Calculated properties

Q: What does PET-OMat-S (machine-learned potential) give for Zr4RuOs3Fe4Sn4 (P-43m)?
A: The compression modulus is 175 GPa.

Task: estimate the PET-OMat-S (machine-learned potential) result for FeCoPd2Ni5 (Cm).
Answer: compression modulus 172 GPa

Task: estimate the CHGNet 0.3.0 (machine-learned potential) result for Ta2VO6 (C2/m).
Answer: compression modulus 88 GPa

Q: What does HSE06+D3(BJ) give for AlGaS2I2 (No. 7)?
A: The compression modulus is 22 GPa.

Task: estimate the PBEsol result for CsRbAg6Te4 (C2/m).
Answer: compression modulus 12 GPa

Task: estimate the HSE06 result for cubic perovskite barium zirconate.
Answer: compression modulus 165 GPa

Task: estimate the PBEsol result for chalcopyrite ZnGeAs2 (I-42d).
Answer: compression modulus 68 GPa

Task: estimate the PET-OMat-S (machine-learned potential) result for Sc3BiTe2 (No. 71).
Answer: compression modulus 60 GPa

Task: estimate the MACE-MPA-0 (machine-learned potential) result for Mg8Rh2Au (No. 12).
Answer: compression modulus 59 GPa

Task: estimate the PBEsol result for In3Al2GaP6 (No. 8).
Answer: compression modulus 76 GPa

Task: estimate the SevenNet-l3i5 (machine-learned potential) result for TaNb4CN4 (No. 107).
Answer: compression modulus 283 GPa

Q: What does PET-OMat-S (machine-learned potential) give for Nb2Ni2GeSi (No. 26)?
A: The compression modulus is 194 GPa.